amorphous 2:1:3 indium-gallium-zinc oxide, O atom (neighbours Zn at 2.01 Å (which has 4 O), In at 2.18 Å (4 O), In at 2.22 Å (5 O), In at 2.25 Å (6 O); 3.3 Å from the defect) at an O vacancy (charge +1; the missing O was bonded to 2 In and 2 Zn; nearest metals Zn at 2.0 Å, In at 2.1 Å, In at 2.4 Å, Zn at 2.8 Å and In at 3.4 Å) by HSE06 on r2SCAN geometries (remark: a learned potential made the glass; it may ionize in a larger cell; this form is never the stable one in HSE06) -> atomic s spin population ρs in the PAW sphere 0.014 electrons, p contribution to the atom's net spin in its projector augmented-wave (PAW) sphere 0.052 electrons
gas-phase ion-pair dissociation e⁻ + FeO(OH)2 → Fe(OH)2⁺ + O⁻ + e⁻ by B2GP-PLYP-D3(BJ)//ωB97X-D3(BJ) (remark: not checked against measurements; the double hybrid and the other functionals disagree; spin-contaminated) -> reaction threshold energy from thermochemistry at 0 K 9.58 eV
atomic N on the Mo(110) surface, the most weakly bound atom of an adsorbed layer of 10.7 N atoms/nm² (6 per cell), with the others left on the surface, most stable site by rev-vdW-DF2 -> height of the nitrogen atom over the uppermost atoms of the pristine surface 0.07 Å, d_min(N–Mo) 1.91 Å, distance from N to its nearest N neighbor in the adlayer 2.64 Å, net Bader charge of N -1.37 e
the gas-phase protolysis WO2Cl2 + CH3OH → WO2(CH3O)Cl + HCl by r2SCAN-D4//ωB97X-D3(BJ) (remark: the same calculation in ωB97M-V missed its lab check on activation energies) -> activation enthalpy at 298 K relative to the separated reactants on the singlet surface 7.3 kJ/mol